Computed values

According to r2SCAN, atomically smooth, adsorbate-free HfAl(001) with the CrB structure (primitive surface cell) has a top interlayer relaxation Δd<sub>12</sub> (negative = contraction) of -2.0 %.
At the ωB97X-D3(BJ) level, gaseous SnH2F⁺ (singlet, cation of: fluorodihydridotin) shows a harmonic frequency ω_1 (of 6 modes, lowest first) of 471 cm⁻¹, a harmonic frequency ω_2 (of 6 modes, lowest first) of 603 cm⁻¹, a harmonic frequency ω_3 (of 6 modes, lowest first) of 632 cm⁻¹, a harmonic frequency ω_4 (of 6 modes, lowest first) of 723 cm⁻¹, a harmonic frequency ω_5 (of 6 modes, lowest first) of 2069 cm⁻¹ and a harmonic frequency ω_6 (of 6 modes, lowest first) of 2123 cm⁻¹.
According to r2SCAN+rVV10, 1,2,4-triazole adsorbed on amorphous Si3N4 with 4.3 NH2 and 4.3 NH per nm² (coverage 0.86 per nm², intact) (remark: one small patch, and a learned potential made the glass; the surface is metastable, as it has a lower form) has a minimum H···N distance of the N–H···N hydrogen bonds donated by the adsorbate of 1.88 Å, a largest-magnitude change in N-H bond length on adsorption (signed) of 0.033 Å, a largest-magnitude change in C-N bond length on adsorption (signed) of -0.012 Å and a largest-magnitude change in C-H bond length on adsorption (signed) of -0.003 Å.
At the HSE06 level, an O vacancy near the interface of amorphous Al2O3 on amorphous InGa3Zn2O8 (0.8 Å into the amorphous InGa3Zn2O8 from interface 2, total charge +2, reaction: H in the O vacancy + H on a nearby anion → the vacancy + H2) (remark: one path at one site in one model; the reactants have a lower arrangement; not checked against measurements) shows a forward activation energy of 0.65 eV and an E<sub>FS</sub> − E<sub>IS</sub> of -0.55 eV.
According to PBEsol, C in an interstitial site at an edge ⟨a⟩ dislocation on the basal plane of hexagonal Ru (P6<sub>3</sub>/mmc) (Burgers vector 1/3⟨11-20⟩, line along ⟨1-100⟩, glide plane (0001), one defect per 9.3 Å of line) (remark: the same calculation in r2SCAN missed its lab check in other metals) has an E<sub>b</sub> to the dislocation, positive if attractive of 1.79 eV.
At the HSE06 on r2SCAN+rVV10 geometries level, the 180° domain wall on (11-20) in wurtzite CdSe (the armchair inversion boundary) (remark: not checked against measurements; small changes of the gap are unreliable) shows a theoretical E<sub>gap</sub> (of a single domain, on the supercell's k-mesh) of 1.53 eV, a theoretical E<sub>gap</sub> (with the walls, on the supercell's k-mesh) of 1.57 eV, a VBM shift relative to a single domain of 0.00 eV and a CBM relative to the single-domain CBM of 0.04 eV.
According to r2SCAN, an In atom (neighbours O at 2.10, 2.12, 2.14, 2.16, 2.20 and 2.49 Å; nearest metal Ga at 3.34 Å; 2.63 Å from the defect) at interstitial H (charge +1; as a hydroxyl; nearest metals Zn at 2.4 Å, Zn at 2.5 Å, In at 2.6 Å, In at 2.8 Å and Ga at 3.3 Å) in a-InGaZnO<sub>4</sub> cooled at a rate of 3 × 10¹² K/s (remark: not checked against measurements; a learned potential made the glass; without the cell's charged background, about 0.2 eV higher per unit of positive charge; with the core hole its sign may differ) has an initial-state In 1s binding energy relative to the average for indium in the defect-free film of 0.14 eV and an initial-state In 1s core-level binding energy shift relative to the same atom in the defect-free structure of 0.38 eV.
At the optB88-vdW//rev-vdW-DF2 level, CHC* → C2* + H* on the Si-terminated C54-TiSi<sub>2</sub>(111) surface (remark: the same calculation in rev-vdW-DF2 missed its lab check; the surface itself rearranges) shows a reaction barrier measured from the adsorbed reactant of 1.23 eV.
At the r2SCAN level, the N-H pair (N<sub>C</sub>–H<sub>i</sub>) in 4H-SiC (P6<sub>3</sub>mc) (on the quasi-cubic site of C, net spin 0 μB at charge +2 and 1 μB at charge +1) (remark: a lower electronic state was found; it has rearranged away from the named sites; one charge is never the lowest (negative U); the pair isn't bound at some charges; one vibration describes it poorly; such values missed their lab check) shows a Huang–Rhys factor in charge state +2, starting from the geometry of charge state +1 of 16, an effective mode energy in charge state +2, one-dimensional +2/+1 configuration coordinate of 146 meV and an effective mode energy in charge state +1, one-dimensional +2/+1 configuration coordinate of 82 meV.
At the PBE0-D3(BJ)//ωB97X-D3(BJ) level, the gas-phase dissociative ionization e⁻ + Te(NMe2)(OH) → Te(NMe2) + OH⁺ + 2 e⁻ (remark: not checked against measurements) shows a 0 K thermochemical limit for the reaction of 15.56 eV.
According to B2GP-PLYP-D3(BJ)//ωB97X-D3(BJ), the unimolecular decomposition of CFClBr<sub>2</sub>(g) to CFBr<sub>2</sub>(g) and Cl(g) (remark: not checked against measurements) has a BDE at 0 K of 3.09 eV.
According to HSE06, Mn on Ga's site in wurtzite GaN (P63mc) (charge -1, spin 5/2, about C3v symmetry, nucleus: Ga with 4 N at 1.91 to 1.97 Å, 3.18 Å from the atom with the most spin, mean of 3 alike) (remark: the isotropic part lacks core polarization) has a smallest-magnitude principal value of the ⁶⁹Ga hyperfine tensor of 6.52 MHz, an intermediate-magnitude principal value of the ⁶⁹Ga hyperfine tensor of 7.31 MHz and a principal value of A(⁶⁹Ga) with the greatest magnitude of 8.70 MHz.
At the harmonic transition-state theory on optB88-vdW//rev-vdW-DF2 level, Mo(N(CH<sub>3</sub>)<sub>2</sub>)(NH)(ad) → Mo(NH)(ad) + N(CH<sub>3</sub>)<sub>2</sub>(ad) (β-Mo<sub>2</sub>N(001) slab, Mo/N termination) (remark: the same calculation in rev-vdW-DF2 missed its lab check on barriers) shows a log10 of the forward rate constant in s⁻¹ at 200 °C of -4.7, a log10 of the forward rate constant in s⁻¹ at 300 °C of -1.7 and a log10 of the forward rate constant in s⁻¹ at 400 °C of 0.5.
At the PBE0-D3(BJ)//ωB97X-D3(BJ) level, the gas-phase ion-pair formation e⁻ + InHEt2 → InEt2⁺ + H⁻ + e⁻ (remark: not checked against measurements) shows a 0 K thermochemical limit for the reaction of 7.91 eV.
According to r2SCAN+rVV10 on rescaled rev-vdW-DF2 geometries, O in place of one Si atom 1.5 Å below the Si-terminated IrSi(011) surface (axes b < a < c, O relaxes off the site) (remark: the same calculation in rev-vdW-DF2 missed its lab check on pure metals; metastable, as the impurity lies lower away from the site) has an energy to replace one silicon atom with oxygen, using gaseous H<sub>2</sub>O minus H<sub>2</sub> as the source and solid silicon as the sink of 3.65 eV and a segregation energy E<sub>seg</sub> with respect to the same type of site at a depth of 4.5 Å (negative if this site is favoured) of -1.37 eV.
At the r2SCAN+rVV10 level, a C atom (in C3H7Cl2Si; bonded to 2 H and 2 C) of reacted Si(nPr)Cl3 (split into C3H7Cl2Si (on O) and Cl (on Hf)) on non-crystalline HfO<sub>2</sub> carrying 6.7 OH per nm² of surface (coverage 0.84 per nm²) (remark: one small patch, and a learned potential made the glass; other products may be lower) shows a bond length d(C-H) of 1.09 Å, a shortest C-C bond distance of 1.52 Å, a longest C–C bond of 1.53 Å and a height h above the top non-H atom of the adsorbate-free slab of 4.4 Å.
According to ωB97M-V//ωB97X-D3(BJ), gaseous Mg(NMe2)⁺ (triplet, cation of: (dimethylamido)magnesium) (remark: a ground state's spin is unsure) has a relative electronic energy of the singlet (triplet = 0) of 0.01 eV.
At the HSE06 on r2SCAN+rVV10 geometries level, cubic rocksalt (B1) GaN with 25% scandium substitution on the cation sublattice (stress-free, one quasi-random Ga36Sc12N48 cell) (remark: not checked against measurements) shows a highest occupied level relative to that of the wurtzite phase, aligned at the anions of 0.56 eV and a conduction band minimum relative to that of the wurtzite phase, anion-aligned of -0.38 eV.
At the rev-vdW-DF2//r2SCAN+rVV10 level, the reaction [CHO2]* + Mo(CO)6 → [CHO2]Mo(CO)5* + CO at a full inhibitor layer of HCOOH (bound by HCOOH + OH* → CHO2* + H2O; 4.5 per nm²), less one molecule per cell, on non-crystalline Al<sub>2</sub>O<sub>3</sub> with 7.2 surface OH groups per square nanometer (1.11 nm² cell) (remark: not checked against measurements; an unconfirmed saddle; one patch of a glass that a learned potential made; the slab has a lower form) shows a transition-state energy referenced to the reactants at infinite separation of 0.85 eV and a barrier height measured from the adsorbed state of 1.33 eV.
At the B2GP-PLYP-D3(BJ)//ωB97X-D3(BJ) level, the unimolecular decomposition of TaClBr<sub>4</sub>(g) to TaClBr<sub>3</sub>(g) and Br(g) (remark: not checked against measurements) shows a BDE at 0 K of 3.06 eV.
At the ωB97M-V//ωB97X-D3(BJ) level, the gas-phase dissociation SnMe2(OH) → SnMe2 + OH (remark: not checked against measurements) shows a BDE at 0 K of 2.82 eV.
At the transition-state theory with Eckart tunneling on r2SCAN-D4//ωB97X-D3(BJ) (ωB97X-V for some structures) level, the gas-phase ligand exchange WF6 + Al(CH3)2Cl → WClF5 + Al(CH3)2F (remark: not checked against measurements) shows a log₁₀[k<sub>∞</sub>(100 °C)/(cm³ molec⁻¹ s⁻¹)] of -18.3, a log₁₀[k<sub>∞</sub>(200 °C)/(cm³ molec⁻¹ s⁻¹)] of -17.5, a log₁₀[k<sub>∞</sub>(300 °C)/(cm³ molec⁻¹ s⁻¹)] of -16.9 and a log₁₀[k<sub>∞</sub>(400 °C)/(cm³ molec⁻¹ s⁻¹)] of -16.6.
At the rev-vdW-DF2 level, the reaction Ti(CH3CH(CH3)OH)(CH3CH(CH3)O)N* → Ti(CH3CH(CH3)O)N* + CH3CH(CH3)OH* on N/Ti-terminated TiN(100) (remark: this method missed its lab check; the top lies below the separated reactants or products) shows a reaction barrier measured from the adsorbed reactant of 0.75 eV.
According to PBEsol + Boltzmann transport with a constant mean free path, triclinic HgCs (P-1) (r2SCAN structure, axes a < b < c) (remark: the same calculation in r2SCAN missed its lab check; the mean Hall coefficient's sign depends on the scattering that is assumed) has an ordinary Hall effect (OHE) coefficient averaged over orientations at 295 K (weak field, negative for electrons) of 1.79 ×10⁻¹⁰ m³/C.